crystal	case	theory	remark	ground-state Bader charge of F [e]	net Bader charge of the core-ionized fluorine atom, core-hole charge included [e]	Bader electron gain ΔN of the adsorbate in response to core ionization (overestimates the transferred charge)	initial-state F 1s CLS range over like atoms (max − min) [eV]
bare monoclinic-phase HfO$_{2}$ (-111) substrate	F atom (in C5HF6O2; bonded to C; F-C 1.34 Å; one of 3 alike) of reacted hexafluoroacetylacetone (enol) (split into C5HF6O2 (on Hf) and H (on O)), θ = 0.76 nm⁻²	r2SCAN on r2SCAN+rVV10 geometries	other products may be lower	-0.66	0.07	0.10	0.09